DFT results

Compound  Space group  Case  Functional  Average displacement of first-nearest-neighbor atoms away from the defect site [angstrom]  Largest displacement magnitude among host-lattice atoms [angstrom]
BaNiCu$_{2}$  R3m  neutral Ni monovacancy (VNi), 32-atom cell  r2SCAN  0.027  0.192
Al$_{7}$P$_{3}$As$_{4}$  R3m  neutral Al monovacancy (VAl) (site 1 of 7), 56-atom cell  r2SCAN  -0.004  0.077
LiNb$_{3}$O$_{8}$  P1  neutral Nb monovacancy (VNb) (site 3 of 3), 36-atom cell  r2SCAN  0.299  2.226
Si7Ge2Sn5  Cm  neutral Si vacancy (site 1 of 7), 42-atom cell  r2SCAN  -0.326  0.362
Hf$_{5}$AgSn$_{3}$  P6$_{3}$/mcm  neutral Hf-on-Sn antisite (HfSn), 36-atom cell  r2SCAN  0.022  0.167
ordered In$_{0.625}$Ga$_{0.375}$Sb  P1  neutral Ga-on-In antisite (GaIn) (site 4 of 5), 32-atom cell  r2SCAN  -0.133  0.144
FeCo3Si4  R3  neutral Co-on-Si antisite (next to 5 Co, 2 Fe and 6 Si), 32-atom cell  r2SCAN  0.001  0.106
In$_{5}$Sn$_{2}$Bi$_{4}$  P2/m  neutral In monovacancy (VIn) (site 3 of 3), 33-atom cell  PBEsol  -0.087  0.307
ordered Hf$_{0.75}$Ti$_{0.25}$N  Cmmm  neutral N monovacancy (VN) (next to 5 Hf and 1 Ti), 32-atom cell  r2SCAN  0.020  0.059
ordered In$_{0.625}$Ga$_{0.375}$As$_{0.375}$Sb$_{0.625}$  Cm  neutral In monovacancy (VIn) (site 4 of 5), 32-atom cell  r2SCAN  -0.363  0.415
Sc2SiO5  I41/amd  neutral Si vacancy, 32-atom cell  r2SCAN  0.151  0.595
CaPdZn$_{11}$  P$\bar{1}$  neutral Zn monovacancy (VZn) (site 6 of 7), 26-atom cell  r2SCAN  -0.011  0.097